First-principles data

At the HSE06 on r2SCAN geometries level, an O atom (of a hydroxyl; neighbours Ga at 1.91 Å (which has 5 O), In at 2.32 Å (6 O); H at 0.973 Å; 0.97 Å from the defect) at interstitial H (charge +1; as a hydroxyl; nearest metals Ga at 2.4 Å, In at 2.7 Å, Ga at 2.8 Å, Ga at 3.0 Å and In at 3.2 Å) in amorphous indium gallium oxide with an atomic In:Ga ratio of 2:1 (remark: such values missed their lab check; a learned potential made the glass) shows a ¹⁷O quadrupolar coupling constant C_Q of 7.46 MHz and an electric-field-gradient (EFG) asymmetry η of 0.64.
According to r²SCAN, N_O in a-Ga₂O₃ (relative to half a molecule each of N₂ and O₂, electron chemical potential at the CBM, O site originally bonded to Ga at 1.86, 1.86 and 1.91 Å) (remark: a learned potential made the glass; not checked against measurements, and a related check on crystals missed; a single hole may be bound too weakly; one site in one model) has a defect formation energy, q = 0 of 4.89 eV.
According to RPBE on rescaled rev-vdW-DF2 geometries, Co/Si-terminated CoSi(100) with one Si atom 3.0 Å below the surface replaced by Cl (remark: the same calculation in rev-vdW-DF2 missed its lab check on pure metals; reference state: run without spin, though it may be magnetic) has a ΔE_seg (this site minus the equivalent site at 4.4 Å depth) of -0.31 eV.
At the r²SCAN level, a Zn atom (bonded to 4 O; 3.60 Å from the defect) at an O vacancy holding one H (charge -1; as H on metal; the missing O was bonded to 1 Ga and 3 Zn; nearest metals Zn at 1.5 Å, Zn at 1.6 Å, Zn at 1.8 Å, Zn at 2.0 Å and Zn at 3.3 Å) in amorphous Ga-Zn oxide (Ga:Zn = 1:2) (remark: not checked against measurements; a learned potential made the glass; metals trap two of the electrons, and in HSE06 such forms are almost never as stable as charge +1; without the cell's charged background, about 0.2 eV higher per unit of positive charge; with the core hole its sign may differ) shows a ΔEB(Zn 1s, initial state) with respect to the pristine-film Zn average of 0.24 eV and a defect-induced initial-state shift in the Zn 1s binding energy of the same atom of 0.10 eV.
According to ωB97M-V//ωB97X-D3(BJ), the gas-phase reaction Al(CH3CH(CH3)O)(CH3)2 + Si(OH)(NH2)3 → Al(CH3CH(CH3)O)(OSi(NH2)3)(CH3) + CH4 (second reactant: a molecular model of a silanol on nitride; surface modeled: silicon nitride) (remark: not checked against measurements; the new group bends back onto the metal, which a surface may not allow) has a ΔH_rxn at 298 K of -204.6 kJ/mol, a ΔrG(100 °C, 1 bar) of -174.3 kJ/mol, a ΔrG(200 °C, 1 bar) of -165.8 kJ/mol, a ΔrG(300 °C, 1 bar) of -157.1 kJ/mol and a ΔrG(400 °C, 1 bar) of -148.3 kJ/mol.
According to CCSD(T)//ωB97X-D3(BJ), gaseous WCl3Br (name: bromotrichlorotungsten) (remark: not checked against measurements) has a vertical ionisation energy (VIE) of 8.19 eV, an AIE of 8.04 eV, a vertical EA of 1.62 eV, an EA_adiab of 2.30 eV and a vertical detachment energy of the anion of 2.85 eV.
According to PBEsol, polar orthorhombic (Pca21) HfO2 with Ba on 3.12% of the cation sites and compensating vacancies on 1.56% of the O sites (clamped to the polar phase's (111) plane at -1% biaxial strain, in its own lowest orientation, one quasi-random Hf31BaO63 cell) (remark: not checked against measurements) has a minimum pseudocubic lattice parameter of 5.002 Å, a length of the middle pseudocubic axis of 5.048 Å and a largest pseudocubic lattice parameter of 5.226 Å.
According to r2SCAN+rVV10, the polar Pca2₁ phase of Hf₀.₅Zr₀.₅O₂ with 6.25 cat.% La and compensating vacancies on 1.56% of O sites ((001) film with εxx = εyy = +1% in the film plane, one Hf₁₅Zr₁₅La₂O₆₃ SQS supercell, all polar units switched together via the tetragonal phase) (remark: this method missed its lab check; the tetragonal structure is no minimum here, so the path may pass by others; real films switch at far lower fields) has an Ec (intrinsic, max. path slope, forward) of 10.5 MV/cm and a theoretical intrinsic coercivity from the steepest slope of the polarization-reversal path, backward of 6.3 MV/cm.
According to PBE0-D3(BJ), the gas-phase reaction AlH2(iPr) → AlH + C3H8 (remark: not checked against measurements) has an enthalpy of reaction at 298 K of 97.7 kJ/mol and a ΔS of reaction at T = 298 K and p = 1 bar of 120 J/(mol K).
At the harmonic transition-state theory on optB88-vdW//rev-vdW-DF2 level, the reaction Al(CH3CH(CH2)CH3)3* + ScCp2Cl* → Al(CH3CH(CH2)CH3)3Cl* + ScCp2* on Al/Sc-terminated Al3Sc(111) (remark: the same calculation in rev-vdW-DF2 missed its lab check on barriers; the path may rise further; only an estimate, as no saddle converged) shows a 200 °C forward rate constant per site at unit coverages, log10(k/s⁻¹) of 7.3, a 300 °C forward rate constant per site at unit coverages, log10(k/s⁻¹) of 8.3, a 400 °C forward rate constant per site at unit coverages, log10(k/s⁻¹) of 9.0 and a log10 of the reverse rate coefficient in s⁻¹ per surface site at 300 °C, for unit coverages of the reacting species of 12.2.
According to PBEsol on r2SCAN+rVV10 geometries, a free-standing (001) film of 6 cation layers cut from polar orthorhombic (Pca21) Hf0.5Zr0.5O2 (polar axis c, Hf and Zr in alternate planes, with 1 × (O replaced by N on the positive face and H⁺ added on the negative face) per 26 Å² cell) (remark: not checked against measurements) has a surface energy σ (mean of both faces, relative to the crystal and free NH3 and H2O at 0 K) of 2.2 J/m2, an E_rel w.r.t. bulk monoclinic P21/c, NH₃(g) and H₂O(g) at 0 K of 674.7 meV per cation and a polymorph energy of the bulk from which the slab was cut, measured from the monoclinic (P21/c) bulk of 55.8 meV per cation.
According to HSE06, wurtzite AlN alloyed with Mg and Ti at 4.17% and 4.17% of the cation sites, respectively (unstressed single-domain crystal, disorder represented by a single Al₄₄Mg₂Ti₂N₄₈ quasirandom cell) (remark: the same calculation in r2SCAN+rVV10 missed its lab check) has a 33 component of the piezoelectric strain tensor d of 6.3 pm/V, a 31 component of the piezoelectric strain tensor d of -2.5 pm/V, a 15 component of the piezoelectric strain tensor d of -2.5 pm/V and an effective piezoelectric coefficient d33,f of a clamped film along c of 4.65 pm/V.
According to rev-vdW-DF2, a 5-layer stack of WS2 in AbA BcB CaC AcA BaB stacking (stacking order: bottom → top, anions: uppercase) (remark: not checked against measurements) has a valence band maximum with respect to the top-surface vacuum level of -5.322 eV and a vacuum-aligned CBM (top-side vacuum reference) of -4.254 eV.
At the TASK on r2SCAN geometries level, F-doped ZnO (P63mc, 1.39% of O sites substituted, 5.9×10²⁰ cm⁻³) (neutral dopants in a periodic supercell, undoped r2SCAN lattice parameters, without SOC) (remark: the same calculation in HSE06 missed its lab check) shows a Moss–Burstein shift from rigid-band filling of the pure host to the same electron concentration of 0.882 eV, an optical effective mass of the undoped host in the rigid-band approximation at the same electron concentration of 0.398 m₀ and a bare plasma frequency ωp of the pristine host under rigid-band n-type doping to the same carrier density of 1.43 eV.
According to PBEsol, the self-adatom on the (112̄1) surface of hexagonal close-packed ruthenium (ideal unreconstructed surface, larger cell, N_sites = 140) (remark: the same calculation in r2SCAN missed its lab check; this ideal face wouldn't be stable in equilibrium) has a migration energy barrier in the [11̄0] direction of 1.13 eV and a migration barrier across [11̄0] of 1.13 eV.
At the r2SCAN-D4//ωB97X-D3(BJ) level, the formation of the SnH₃⁺/NCO⁻ ion pair in electron collisions with free SnH₃(NCO) molecules (remark: not checked against measurements) shows a thermochemical threshold Eth(0 K) of 8.12 eV.